Computed values

pristine surface of amorphous InGaZnO4, O atom (bonded to C and Al, and to Zn of the surface) of intact adsorbed AlMe2(OiPr), surface coverage 0.86 nm⁻²
functional: HSE06 ΔSCF on r2SCAN+rVV10 geometries
remark: not checked against measurements; one small patch, and a learned potential made the glass
shift in oxygen 1s binding energy from that of oxygen bonded to carbon and aluminum in dimethylaluminium isopropoxide vapour: 0.55 eV